Computed values

r2SCAN gives MgCdSSe (space group P63mc) an enthalpy of formation of -1.17 eV/atom.
PBEsol predicts that Fe2Sb2O7 (space group C2/m) (remark: not the ground state) has a density of states N(E) averaged over approximately EF ± 0.4 eV of 0.488 states/eV per atom, a spin polarization P close to the Fermi level of -87.00 % and a largest local magnetic moment (spin contribution) of 3.563 Bohr magnetons.
Stillinger-Weber (force field) predicts that ordered Hg0.5Zn0.5Se (space group I-42d, tetragonal) has an isotropic shear modulus μ (Hill approximation) of 22.60 GPa, a Hill-averaged Young's modulus of 60.07 GPa, a c11 of 81.23 GPa, a c12 of 43.32 GPa, a c13 of 48.24 GPa and a c33 of 84.98 GPa.
B3PW91 gives the bismuth indium sulfide BiInS2 (space group R3m, rhombohedral) (remark: doubtful: the step to a band edge, which was taken from another method's bands, may not hold here) a calculated band gap of 0.81 eV.
B3LYP predicts that Sn2PtSSe5 (space group P3m1, trigonal) (at 2 GPa) has a calculated band gap of 0.92 eV.
PBEsol predicts that RbPtO6I (space group P312) (+1.6% biaxial strain in the (11-20) plane, other dimensions held) has a strain-induced change in total energy of 3.214 meV per atom and a mean in-plane normal stress in the tension-positive convention of 1.884 GPa.
HSE06 gives the potassium palladium platinum telluride K2Pd2PtTe4 (space group C2/m, monoclinic) a V/N of 31.6 Å^3/atom.
PET-MAD-S 1.6 (machine-learned potential) gives CSi3 (space group P3m1, trigonal) (remark: without LO-TO splitting) a highest-frequency Γ mode without LO–TO splitting of 822 cm^-1.